| crystal | space group | system | method | remark | result |
|---|---|---|---|---|---|
| 3C-SiC | F-43m | C on Si's site next to a vacancy of Si | HSE06 | C_Si–v_Si(+1) can rearrange into a lower defect; C_Si–v_Si can rearrange into a lower defect; v_Si(+1) can rearrange into a lower defect; v_Si can rearrange into a lower defect | pairing energy for C_Si^{0} + Va_Si^{1+} -> (C_Si–Va_Si)^{1+} (positive if bound) 0.83 eV |
| tetragonal MgHgSi2As4 (110) | I-4, No. 82 | top layer As, then HgSi, from the bulk band edges | HSE06 | - | IP 5.55 eV |
| ternary skutterudite Ge3Ir2S3 | - | F_S, 18f site, fractional coordinates 0.03, 0.19, 0.83 | r2SCAN with HSE06 band edges | further charges may be stable | emission FWHM at room temperature for hole capture in charge state -1 0.35 eV |
| GaxMo1−xN (x = 0.875) | P63mc, No. 186 | disordered solid solution | r2SCAN | - | average first-neighbour Ga–N interatomic distance 1.95 Å; average first-neighbour Mo–N interatomic distance 2.10 Å |